Calculated properties

r²SCAN run on Mg3Hf2ZrN6 [C2/m], at 300 K finished: frequency below which heat is carried in 100 nm grains (50%) = 113 cm-1, frequency below which heat is carried in 100 nm grains (90%) = 383 cm-1
r2SCAN+rVV10 and r2SCAN run on gallium sesquisulfide (Ga2S3) [Cm, no. 8] (remark: signs depend on the cell's orientation) finished: piezoelectric stress coefficient (e31) = -0.03 C/m², piezoelectric stress coefficient (e32) = -0.02 C/m², piezoelectric stress coefficient (e33) = -0.20 C/m², piezoelectric stress coefficient (e35) = -0.23 C/m²
r²SCAN run on Sr3CoN3 [P63/m, no. 176], T = 300 K finished: lattice thermal conductivity (a) = 4.6 W/(m K), lattice thermal conductivity (b) = 4.6 W/(m K), lattice thermal conductivity (c) = 7.7 W/(m K)
r2SCAN + SOC run on AgGaP2S6 [C2, no. 5], p-type transport finished: Seebeck coefficient at 300 K (doping 1e+18 per cm³) = 565 μV/K, Seebeck coefficient at 300 K (doping 1e+19 per cm³) = 370 μV/K, Seebeck coefficient at 300 K (doping 1e+20 per cm³) = 198 μV/K, Seebeck coefficient at 300 K (doping 1e+21 per cm³) = 87 μV/K